DFT results

When the reaction [CH3O3S]* + MoO2Cl2 → Cl* + [CH3O3S]MoO2Cl at a full inhibitor layer of methanesulfonic acid (bound by MeSO3H + OH* → CH3SO3* + H2O; 3.4 per nm²), less one molecule per cell, on a-SiO2 (4.1 OH/nm²) (1.45 nm² surface unit cell, gas-phase pressure of 10 Pa) is calculated with transition-state theory on HSE06-D3(BJ)//r2SCAN+rVV10 (remark: not checked against measurements; one patch of a glass that a learned potential made; the slab has a lower form; with estimated vibrations), the log10 of the rate constant from the adsorbed state in s⁻¹ at 400 °C is -0.3.